{"formula": "a single Cu adatom at an A step (with a square microfacet), with Bi in every second site of its edge, of Cu(111)", "xc": "r²SCAN+rVV10", "remark": "this method missed its lab check on metal adatoms; the adatom is metastable, as it's lower once it enters or rearranges the surface; the added element's arrangement is assumed", "adsorption energy at the step's foot, from the free atom (negative if bound) [eV]": -3.625}